Calculated properties

PBE+D3(BJ) predicts that ordered Mg0.2Cd0.8O (space group R3m) has a theoretical VBM–CBM gap of 0.0 eV.
vdW-DF-C09 gives KLaTi2O6 (space group Amm2) (under biaxial strain of -1% in the (001) plane) a theoretical VBM–CBM gap of 1.8 eV.
r2SCAN0 predicts that DyYV2O8 (space group I-4) (on the lattice of YInV2O8) has a magnetization M of 0.4 Bohr magnetons per atom.
GGA-PBE predicts that Ge2HfN4 (space group Pm) has an average electron effective mass of 0.29 mₑ.
MACE-MPA-0 (machine-learned potential) gives Ti3Co2Al2 (space group C2/m) a Hill shear modulus of 36.41 GPa and an isotropic Young's modulus in the Voigt–Reuss–Hill (VRH) scheme of 100.8 GPa.
GGA-PBEsol predicts that AgCo (space group P-6m2) (in the RhCo lattice) has a Fermi velocity averaged over the Fermi surface of 2.892 10⁵ m/s and a largest atomic spin magnetic moment of 1.623 μ_B.
GGA-PBEsol predicts that Ta2O5 (space group Cmmm) (+2% uniaxial strain along [010]) (remark: without LO-TO splitting) has an ω_max(Γ) of 809 cm⁻¹.
PBE+D3(BJ) predicts that SnCdO2 (space group P4mm) (under 4 GPa) has a theoretical VBM–CBM gap of 0.3 eV.